Simulation summary

According to vdW-DF-C09, an ultrathin sheet of Al2Te5 (C2/m, monoclinic) (2 layers) has an EA of 3.59 eV. At the WC level, a (11-20)-oriented CuRb2Cs3Sb2 surface (R-3m, rhombohedral) (12.5 Å film) shows an EA of 1.83 eV. According to HSE, a sheet of Si2Te has an EA of 4.12 eV. According to HSE, a (11-20)-oriented Zn2YbAs2 surface (P-3m1, trigonal) (8.3 Å film) has an EA of 2.98 eV. At the r2SCAN+rVV10 level, the (11-20) surface of RbNaPb2As2 (P3m1) (10.7 Å film) shows an EA of 3.02 eV. According to r²SCAN, the (100) surface of Cs3VO2S2 (Imm2) (9.8 Å film) has an EA of 2.45 eV. At the r²SCAN level, a (100)-oriented TaZrAlO6 surface (P42nm, tetragonal) (9.3 Å film) shows an EA of 4.38 eV. According to GGA-PBEsol, an ultrathin sheet of GaSe (gallium monoselenide) has an EA of 3.92 eV. At the r2SCAN+D4 level, a (11-20)-oriented AlGa2BAs4 surface (R3m, rhombohedral) (5.8 Å film) shows an EA of 4.47 eV. According to HSE12, an arsenic dopant on a selenium site (As_Se) in a sheet of HgTeSe2 (1 in 24) has an EA of 5.36 eV. According to HISS+SOC, the (001) face of SnS (stannous sulfide) (P4/nmm, tetragonal) (17.2 Å film) has an EA of 3.35 eV. Experiment gives SnS (Pnma) an electron affinity of 3.65 eV (single crystal, 300 K, XPS and IPES). At the DFT-LDA level, a sheet of HgBr2 (P-3m1) (2 layers) shows an EA of 5.35 eV.